Computed values

quartz-type BPO4 (P3121) was studied in r2SCAN+rVV10, where its shear modulus μ equals 90 GPa and its Young's modulus (Y) equals 208 GPa.
Within DFT (r2SCAN), wurtzite-derived Zn3WN4 is found to have a shear modulus μ of 67 GPa and a Young's modulus (Y) of 176 GPa.
Cu3Ta7O19 (P21/m) was studied in r2SCAN+U, where its shear modulus μ equals 49 GPa and its Young's modulus (Y) equals 135 GPa.
Within DFT (r2SCAN), Y2Pt6Ge (C2/m) is found to have a shear modulus μ of 55 GPa and a Young's modulus (Y) of 150 GPa.
ScAlN2 (Pna21) was studied in DFT (r2SCAN), where its shear modulus μ equals 67 GPa and its Young's modulus (Y) equals 178 GPa.
Rb2(SeH)I (R3m) was studied in r2SCAN+rVV10, where its shear modulus μ equals 6 GPa and its Young's modulus (Y) equals 15 GPa.
Ti2CuAl5 (Pmmm) was studied in DFT-PBEsol, where its shear modulus μ equals 88 GPa and its Young's modulus (Y) equals 213 GPa.
Within DFT (r2SCAN), GaSiO3 (P-31m) is found to have a shear modulus μ of 80 GPa and a Young's modulus (Y) of 205 GPa.
Within DFT (r2SCAN), LiPa2Os4Sn (P4/mmm) is found to have a shear modulus μ of 43 GPa and a Young's modulus (Y) of 120 GPa.
Within r2SCAN+U, NiPtO3 (C2/m) is found to have a shear modulus μ of 58 GPa and a Young's modulus (Y) of 151 GPa.
Within r2SCAN+D4, SiSe (Cmc21) is found to have a shear modulus μ of 20 GPa and a Young's modulus (Y) of 48 GPa.
CdSbAs (Pna21) was studied in DFT (r2SCAN), where its shear modulus μ equals 19 GPa and its Young's modulus (Y) equals 50 GPa.
Sc2CO (R-3m) was studied in r2SCAN+rVV10, where its shear modulus μ equals 131 GPa and its Young's modulus (Y) equals 316 GPa.
MnAl2GeO6 (R3) was studied in r2SCAN+U, where its shear modulus μ equals 115 GPa and its Young's modulus (Y) equals 294 GPa.
Within DFT (r2SCAN), Ba4Lu4HfO12 (P-3) is found to have a shear modulus μ of 62 GPa and a Young's modulus (Y) of 160 GPa.
Y4Ni3ZrO14 (R-3m) was studied in r2SCAN+U, where its shear modulus μ equals 112 GPa and its Young's modulus (Y) equals 283 GPa.
Within r2SCAN+rVV10, CoAsTe (Pmn21) is found to have a shear modulus μ of 85 GPa and a Young's modulus (Y) of 206 GPa.
Within r2SCAN+rVV10, KRhSe2 (R-3m) is found to have a shear modulus μ of 34 GPa and a Young's modulus (Y) of 86 GPa.
YbBe8As2P4 (Immm) was studied in DFT (r2SCAN), where its shear modulus μ equals 38 GPa and its Young's modulus (Y) equals 99 GPa.
KNi2CoO6 (C2/c) was studied in r2SCAN+U, where its shear modulus μ equals 40 GPa and its Young's modulus (Y) equals 103 GPa.
MgInGaTe2Se2 (R3m) was studied in r2SCAN+rVV10, where its shear modulus μ equals 17 GPa and its Young's modulus (Y) equals 42 GPa.
KY4Bi2Te3 (R-3m) was studied in r2SCAN+rVV10, where its shear modulus μ equals 28 GPa and its Young's modulus (Y) equals 70 GPa.
Within DFT (r2SCAN), Li4VO4F (Cc) is found to have a shear modulus μ of 33 GPa and a Young's modulus (Y) of 84 GPa.
Within DFT (r2SCAN), Na3MgP (P-3m1) is found to have a shear modulus μ of 9 GPa and a Young's modulus (Y) of 21 GPa.